According to SevenNet-l3i5 (machine-learned potential), the ordered Zr0.5Ti0.5Si2 (010) surface [Amm2, no. 38] (film 7.2 angstroms in thickness) has a surface energy of 2.0 J/m².
According to r2SCAN, the Co1 Si1 Ti1 (001) surface [Pnma, no. 62] (film 6.9 angstroms in thickness) (remark: doubtful: it includes the strain energy of another functional's geometry) has a surface energy of 2.9 J/m².
According to EAM (force field), the (110) surface of L10 FePt [P4/mmm] (9.5 Å film) has a surface energy of 2.7 J/m².
At the RPBE level, the Ga1 Mg1 O4 Sc1 (11-20) surface [R3m, no. 160] (film 6.6 angstroms in thickness) (remark: doubtful: it includes the strain energy of another functional's geometry) shows a surface energy of 1.0 J/m².
According to PBE+D4, the Ba1 F1 N1 Sr1 (11-20) surface [R3m, no. 160] (film 3.8 angstroms in thickness) (remark: doubtful: it includes the strain energy of another functional's geometry) has a surface energy of 0.6 J/m².
According to PBE, the (100) surface of In5PAs4 [I-4m2] (4.3 Å film) has a surface energy of 0.4 J/m².
At the PET-OMAD-S (machine-learned potential) level, the Al2 Cu1 (001) surface [C2/m, no. 12] (film 4.5 angstroms in thickness) shows a surface energy of 0.8 J/m².
At the MEAM (force field) level, the D024 TiNi3 (0001) surface (film 6.2 angstroms in thickness) shows a surface energy of 2.1 J/m².
At the MACE-MPA-0 (machine-learned potential) level, the B4 Re1 V1 (11-20) surface [P-6m2, no. 187] (film 8.6 angstroms in thickness) shows a surface energy of 2.8 J/m².
At the PBE level, the Al2 As3 In1 (11-20) surface [P3m1, no. 156] (film 8.3 angstroms in thickness) shows a surface energy of 0.6 J/m².
According to PET-OMAD-S (machine-learned potential), the S1 Ta1 Te1 (001) surface [I-4m2, no. 119] (film 5.2 angstroms in thickness) (remark: doubtful) has a surface energy of 0.5 J/m².
According to PBE, the (11-20) surface of WC-type MoN [P-6m2] (8.6 Å film) has a surface energy of 1.8 J/m².
At the SevenNet-0+D3(BJ) (machine-learned potential) level, the zinc-blende CdSe (110) surface (film 8.6 angstroms in thickness) shows a surface energy of 0.4 J/m².
At the PBE level, the scheelite-type ZrGeO4 (001) surface (film 10.5 angstroms in thickness) (remark: doubtful: it includes the strain energy of another functional's geometry) shows a surface energy of 0.9 J/m².
According to r2SCAN, the Os1 Se2 (001) surface [Pa-3, no. 205] (film 5.9 angstroms in thickness) (remark: doubtful: it includes the strain energy of another functional's geometry) has a surface energy of 1.2 J/m².
According to SevenNet-0 (machine-learned potential), the ordered Sn0.5Si0.5O2 (010) surface [Cmmm, no. 65] (film 6.4 angstroms in thickness) has a surface energy of 0.9 J/m².
At the PBEsol level, the (100) surface of MgScSe2I [I-4m2] (4.3 Å film) shows a surface energy of 0.2 J/m².
At the PBE level, the C1 F1 K1 O3 Sr1 (11-20) surface [P-6m2, no. 187] (film 5.2 angstroms in thickness) (remark: doubtful: it includes the strain energy of another functional's geometry) shows a surface energy of 0.4 J/m².
At the PBEsol+D3(BJ) level, the Mg1 S2 Se1 Zn2 (11-20) surface [P3m1, no. 156] (film 7.8 angstroms in thickness) (remark: doubtful: it includes the strain energy of another functional's geometry) shows a surface energy of 0.8 J/m².
According to LDA, the As1 Cd1 Hg1 I1 (11-20) surface [R3m, no. 160] (film 6.7 angstroms in thickness) has a surface energy of 0.2 J/m².
According to PBE, the Cd1 Hg2 Se1 Te2 (11-20) surface [P3m1, no. 156] (film 4.6 angstroms in thickness) has a surface energy of 0.1 J/m².
At the SevenNet-0 (machine-learned potential) level, the ordered Mg0.5Zn0.5O (11-20) surface [R3m, no. 160] (film 9.8 angstroms in thickness) shows a surface energy of 1.1 J/m².
At the PBE level, the (010) surface of CaZrSi2 [Amm2] (8.2 Å film) shows a surface energy of 1.5 J/m².
According to PW91, the rock-salt ZnO (110) surface (film 10.7 angstroms in thickness) (remark: doubtful: it includes the strain energy of another functional's geometry) has a surface energy of 1.4 J/m².